Calculated properties

At the HSE06 ΔSCF on r²SCAN+rVV10 geometries level, a C atom (in C12H30N4W; bonded to 3 H and N; C-N 1.48 Å) of reacted W(NtBu)2(NMe2)2 (turned into C12H31N4OW (with OH from the slab, on Hf and O)) on (-111)-oriented monoclinic HfO2 after surface hydroxylation (2.3 × 10¹⁴ terminal and 2.3 × 10¹⁴ bridging OH groups/cm²) (areal coverage of 0.57 per square nanometer) (remark: not checked against measurements; other products may be lower) shows a core-level C 1s binding-energy shift (relative to C bonded to 3 H and N in gaseous W(NtBu)2(NMe2)2) of -1.25 eV.

According to HSE06, a complex of a P-for-Si substitution and a P-for-Si substitution in disilicon dinitride oxide (Cmc2_1, orthorhombic) (charge -1, spin 1/2, about C1 symmetry, nucleus: Si with 1 O at 1.63 Å and 3 N at 1.70 to 1.74 Å, 3.8 Å from the atom with the most spin) (remark: this charge is never the stable one; the isotropic part lacks core polarization) has a principal ²⁹Si hyperfine value (smallest in size) of -3.35 MHz, a principal ²⁹Si hyperfine value (middle in size) of -3.44 MHz and a principal ²⁹Si hyperfine value (largest in size) of -4.97 MHz.